We ran DFT (PBEsol) on Ag3PSe4 [Pmn21] and found that its hole mass (harmonic mean over directions) is 0.754 m_e.
When C6H6Se6 [P21/c] (on the lattice of C6H6S6) is calculated with optPBE-vdW, the hole mass (harmonic mean over directions) is 1.398 m_e.
We ran DFT (r2SCAN) on Pb₃Hg₂S₅ [I4/mmm] (remark: doubtful: the gap is so narrow that the bands may be inverted) and found that its hole mass (harmonic mean over directions) is 0.390 m_e.
When MgSnO₂ [Pmn2₁] (in the unit cell of CdSnO₂) is calculated with DFT (r2SCAN), the hole mass (harmonic mean over directions) is 1.149 m_e.
We ran DFT (r2SCAN) on Ba4CdO5 [I4/m] (remark: doubtful) and found that its hole mass (harmonic mean over directions) is 2.521 m_e.
When Pb₃Cd₂S₅ [I4/mmm] (+0.75% isotropic strain within the (100) plane) is calculated with r²SCAN+rVV10, the hole mass (harmonic mean over directions) is 0.239 m_e, the energy relative to the unstrained cell is 0.952 meV/atom and the mean in-plane stress, positive in tension is 0.848 GPa.
When Ge₄RuP₄ [P1] (-2.25% [100] uniaxial strain, lateral dimensions fixed) is calculated with DFT (r2SCAN), the hole mass (harmonic mean over directions) is 1.075 m_e, the energy relative to the unstrained cell is 6.050 meV/atom and the uniaxial stress, positive in tension is -4.596 GPa.
We ran r²SCAN+rVV10 on Sn₄H₈N₂S₂ [C2/c] and found that its hole mass (harmonic mean over directions) is 2.450 m_e, its shear modulus (Hill average) is 6.28 GPa, its Young's modulus (Hill average) is 15.72 GPa and its Poisson's ratio (Hill average) is 0.251.